First-principles data

compound, symmetry, functional, result
orthorhombic Ga2Te3 (gallium sesquitelluride), Imm2, r2SCAN+rVV10, square root of the per-axis mean-square displacement (MSD) of Ga at 298 K 0.122 Å; square root of the per-axis mean-square displacement (MSD) of Te at 298 K 0.122 Å
trigonal Ge3Te2Se, P3m1, r2SCAN+rVV10, square root of the per-axis mean-square displacement (MSD) of Ge at 298 K 0.111 Å; square root of the per-axis mean-square displacement (MSD) of Te at 298 K 0.095 Å; square root of the per-axis mean-square displacement (MSD) of Se at 298 K 0.103 Å
monoclinic CdZnS2, Cm, r²SCAN, square root of the per-axis mean-square displacement (MSD) of Cd at 298 K 0.124 Å; square root of the per-axis mean-square displacement (MSD) of Zn at 298 K 0.113 Å; square root of the per-axis mean-square displacement (MSD) of S at 298 K 0.105 Å
orthorhombic Zn4MnSe4S, Imm2, r²SCAN, square root of the per-axis mean-square displacement (MSD) of Zn at 298 K 0.115 Å; square root of the per-axis mean-square displacement (MSD) of Mn at 298 K 0.114 Å; square root of the per-axis mean-square displacement (MSD) of Se at 298 K 0.100 Å; square root of the per-axis mean-square displacement (MSD) of S at 298 K 0.103 Å
BaP2O6, P212121, r²SCAN, square root of the per-axis mean-square displacement (MSD) of Ba at 298 K 0.099 Å; square root of the per-axis mean-square displacement (MSD) of P at 298 K 0.085 Å; square root of the per-axis mean-square displacement (MSD) of O at 298 K 0.110 Å
BaMn2O(PO4)2, C2, r2SCAN+U, square root of the per-axis mean-square displacement (MSD) of Ba at 298 K 0.095 Å; square root of the per-axis mean-square displacement (MSD) of Mn at 298 K 0.084 Å; square root of the per-axis mean-square displacement (MSD) of P at 298 K 0.078 Å; square root of the per-axis mean-square displacement (MSD) of O at 298 K 0.102 Å
orthorhombic RuOF3, P2_12_12_1, r²SCAN, square root of the per-axis mean-square displacement (MSD) of Ru at 298 K 0.070 Å; square root of the per-axis mean-square displacement (MSD) of O at 298 K 0.094 Å; square root of the per-axis mean-square displacement (MSD) of F at 298 K 0.109 Å
monoclinic LiVP2O7 (lithium vanadium diphosphate), P2_1, r2SCAN+U, square root of the per-axis mean-square displacement (MSD) of Li at 298 K 0.119 Å; square root of the per-axis mean-square displacement (MSD) of V at 298 K 0.067 Å; square root of the per-axis mean-square displacement (MSD) of P at 298 K 0.069 Å; square root of the per-axis mean-square displacement (MSD) of O at 298 K 0.092 Å
monoclinic K2LiBO3, C2, r²SCAN, square root of the per-axis mean-square displacement (MSD) of K at 298 K 0.144 Å; square root of the per-axis mean-square displacement (MSD) of Li at 298 K 0.117 Å; square root of the per-axis mean-square displacement (MSD) of B at 298 K 0.102 Å; square root of the per-axis mean-square displacement (MSD) of O at 298 K 0.124 Å
NiAs-type TiSb, P63/mmc, r²SCAN, square root of the per-axis mean-square displacement (MSD) of Ti at 298 K 0.085 Å; square root of the per-axis mean-square displacement (MSD) of Sb at 298 K 0.079 Å
monoclinic InAl3N4, Cm, r²SCAN, square root of the per-axis mean-square displacement (MSD) of In at 298 K 0.061 Å; square root of the per-axis mean-square displacement (MSD) of Al at 298 K 0.059 Å; square root of the per-axis mean-square displacement (MSD) of N at 298 K 0.062 Å
monoclinic AuGeAs, C2, r²SCAN, square root of the per-axis mean-square displacement (MSD) of Au at 298 K 0.083 Å; square root of the per-axis mean-square displacement (MSD) of Ge at 298 K 0.084 Å; square root of the per-axis mean-square displacement (MSD) of As at 298 K 0.082 Å
szmikite (MnSO4·H2O), -, r2SCAN+U, square root of the per-axis mean-square displacement (MSD) of Mn at 298 K 0.104 Å; square root of the per-axis mean-square displacement (MSD) of H at 298 K 0.180 Å; square root of the per-axis mean-square displacement (MSD) of S at 298 K 0.096 Å; square root of the per-axis mean-square displacement (MSD) of O at 298 K 0.127 Å
monoclinic MgZnTe2, Cm, r2SCAN+rVV10, square root of the per-axis mean-square displacement (MSD) of Mg at 298 K 0.138 Å; square root of the per-axis mean-square displacement (MSD) of Zn at 298 K 0.135 Å; square root of the per-axis mean-square displacement (MSD) of Te at 298 K 0.121 Å
rhombohedral AsP, R-3m, r2SCAN+rVV10, square root of the per-axis mean-square displacement (MSD) of As at 298 K 0.098 Å; square root of the per-axis mean-square displacement (MSD) of P at 298 K 0.100 Å
triclinic ZnIn2Te2S2, P1, r2SCAN+rVV10, square root of the per-axis mean-square displacement (MSD) of Zn at 298 K 0.124 Å; square root of the per-axis mean-square displacement (MSD) of In at 298 K 0.119 Å; square root of the per-axis mean-square displacement (MSD) of Te at 298 K 0.115 Å; square root of the per-axis mean-square displacement (MSD) of S at 298 K 0.116 Å
tetragonal FeRuO4, I4_1md, r2SCAN+U, square root of the per-axis mean-square displacement (MSD) of Fe at 298 K 0.067 Å; square root of the per-axis mean-square displacement (MSD) of Ru at 298 K 0.053 Å; square root of the per-axis mean-square displacement (MSD) of O at 298 K 0.072 Å
monoclinic V2O5 (divanadium pentoxide), Cc, r²SCAN, square root of the per-axis mean-square displacement (MSD) of V at 298 K 0.099 Å; square root of the per-axis mean-square displacement (MSD) of O at 298 K 0.128 Å
HgC4N2H4Cl2, C2/m, r2SCAN+rVV10, square root of the per-axis mean-square displacement (MSD) of Hg at 298 K 0.160 Å; square root of the per-axis mean-square displacement (MSD) of C at 298 K 0.170 Å; square root of the per-axis mean-square displacement (MSD) of N at 298 K 0.161 Å; square root of the per-axis mean-square displacement (MSD) of H at 298 K 0.238 Å; square root of the per-axis mean-square displacement (MSD) of Cl at 298 K 0.174 Å
monoclinic AgCdAlTe3, Cm, r2SCAN+rVV10, square root of the per-axis mean-square displacement (MSD) of Ag at 298 K 0.180 Å; square root of the per-axis mean-square displacement (MSD) of Cd at 298 K 0.155 Å; square root of the per-axis mean-square displacement (MSD) of Al at 298 K 0.124 Å; square root of the per-axis mean-square displacement (MSD) of Te at 298 K 0.131 Å
monoclinic Cu2HgSiSe3S, Cm, r²SCAN, square root of the per-axis mean-square displacement (MSD) of Cu at 298 K 0.136 Å; square root of the per-axis mean-square displacement (MSD) of Hg at 298 K 0.150 Å; square root of the per-axis mean-square displacement (MSD) of Si at 298 K 0.090 Å; square root of the per-axis mean-square displacement (MSD) of Se at 298 K 0.102 Å; square root of the per-axis mean-square displacement (MSD) of S at 298 K 0.102 Å
tetragonal Cu3MnSe4, I-42m, r²SCAN, square root of the per-axis mean-square displacement (MSD) of Cu at 298 K 0.146 Å; square root of the per-axis mean-square displacement (MSD) of Mn at 298 K 0.136 Å; square root of the per-axis mean-square displacement (MSD) of Se at 298 K 0.132 Å
orthorhombic KP (potassium monophosphide), P2_12_12_1, r2SCAN+rVV10, square root of the per-axis mean-square displacement (MSD) of K at 298 K 0.163 Å; square root of the per-axis mean-square displacement (MSD) of P at 298 K 0.125 Å
rhombohedral Mg3Ga2Se6, R3, r2SCAN+rVV10, square root of the per-axis mean-square displacement (MSD) of Mg at 298 K 0.126 Å; square root of the per-axis mean-square displacement (MSD) of Ga at 298 K 0.113 Å; square root of the per-axis mean-square displacement (MSD) of Se at 298 K 0.117 Å